Computed values

Crystal  Symmetry  Method  Bulk modulus B [GPa]
rhombohedral ScTi₃N₄  R3̄m, #166  r2SCAN meta-GGA  274
orthorhombic ZrGeTe₃  Pnma, #62  r2SCAN+rVV10  22
orthorhombic Sr₄Mn₃O₁₀  Cmce, #64  r2SCAN+U  116
triclinic CrZr₂O₆  P1̄, #2  r2SCAN+U  222
triclinic NaBa₅Ir₄O₁₈  P1, #1  r2SCAN meta-GGA  61
orthorhombic BaHfF₆  Cmme, #67  r2SCAN meta-GGA  68
rhombohedral La₂PS  R3̄m, #166  r2SCAN+rVV10  82
half-Heusler MgCuBi  F4̄3m, #216  DFT (PBEsol)  65